Calculated properties

[r2SCAN+rVV10 with HSE06 band edges] ordered CdTe0.2S0.8 (I-4m2, tetragonal), S_i (remark: further charges may be stable): transition level above valence band (+2/0) = 0.23 eV, transition level below conduction band (+2/0) = 1.15 eV
[HSE06 hybrid DFT] Cu2MgSnTe4 (I-4), Nd on Cu's site, site 2c at 0 0.5 0.25 (remark: further charges may be stable; 4f levels left out): transition level above valence band (+2/0) = 0.35 eV, transition level below conduction band (+2/0) = 0.36 eV